According to optB88-vdW//rev-vdW-DF2, N₂H₄(ads) → NH₂NH(ads) + H(ads) on acetylacetonate-covered Rh(211) (1.7 ligands/nm²) (1.78 nm² cell, acac: acetylacetonate) (remark: the same calculation in rev-vdW-DF2 missed its lab check on clean surfaces' barriers; any barrier to entering the layer is left out) has an energy of the transition state relative to the gas-phase reactant of -0.94 eV.
At the r²SCAN+rVV10//rev-vdW-DF2 level, the formation of OH* and H* from H₂O* on the Ru(0001) slab with Cp preadsorbed at a surface density of 1.9 nm⁻² (1.59 nm² cell) (remark: the same calculation in rev-vdW-DF2 missed its lab check on clean surfaces' barriers; any barrier to entering the layer is left out) shows an energy of the transition state relative to the gas-phase reactant of -0.01 eV.